Calculated properties

Crystal & System & Method & Remark & Result \\
\hline
unsupported (110) nanosheet comprising 6 cationic layers of t-Hf$_{0.5}$Zr$_{0.5}$O$_{2}$ (P42/nmc) & hkl relative to a 3.6 Å × 3.6 Å × 5.2 Å cell, alternating Hf and Zr cation planes, each surface covered with 1 NH$_{3}$ per 26 Å² cell & r2SCAN+rVV10 & not checked against measurements; the bare film is only metastable; it may have no barrier to the lower form; sensitive to the arrangement of H; only metastable & change in ionization potential relative to the bare film (from the bulk VBM, averaged over both surfaces) -1.46 eV \\
alpha-aluminium oxide & Ni$_{\mathrm{Al}}$ defect, charge -2, spin 1/2, about C1 symmetry, nucleus: Ni with 4 O at 1.97 to 2.24 Å, part of the defect and with the most spin & DD-PBE0 on HSE06 geometries & transition-metal guests' couplings missed their lab check; much of the isotropic part may be the PAW potential's error; the orbital term is left out, and may be large & Fermi contact term for ⁶¹Ni 75.9 MHz \\